We ran PBEsol ΔSCF on r2SCAN+rVV10 geometries on a surface Si atom (bonded to O and Si, and to 2 O of the adsorbate; 0.3 Å below the adsorbate-free surface's top heavy atom) beside reacted H2O2 (split into 2 × OH (on Si)) on silicon (100) surface (2×1) whose dimers each carry one hydrogen atom and one OH group, with all the groups on the same side of the row (areal coverage of 0.85 per square nanometer) (remark: other products may be lower) and found that its core-level Si 2p3/2 binding energy (from the vacuum level of the adsorbate-free surface, calibrated to one measured line) is 106.12 eV and its core-level Si 2p3/2 binding-energy shift (relative to the substrate's own line) is 2.41 eV.